a NaCl-type MgO–ZnO superlattice with (110) orientation (2 and 1 cation planes in turn, stress-free, space group Immm) was studied in r2SCAN+rVV10 (remark: not checked against measurements), where its mean bond length of Mg equals 2.097 Å, its shortest bond of Mg equals 2.085 Å, its effective coordination number of Mg equals 6, its largest displacement of Mg from its ideal site equals 0.01 Å, its mean bond length of Zn equals 2.124 Å and its shortest bond of Zn equals 2.104 Å.

Within r2SCAN+rVV10, monoclinic (P21/c) Hf0.5Zr0.5O2 with Mg on 3.12% of the cation sites and W on 3.12% of the cation sites (stress-free, one quasi-random Hf15Zr15MgWO64 cell) is found to have a mean bond length of Mg of 2.140 Å.